DFT results

Calculations on Pt at the Σ11 (113)[1-10] symmetric tilt grain boundary of fcc Rh (substitutional at the most open Rh site, one solute per 0.84 nm²) with r2SCAN (remark: this method missed its lab check) yield a segregation energy from a substitutional site in bulk Rh (negative if bound) of -0.11 eV.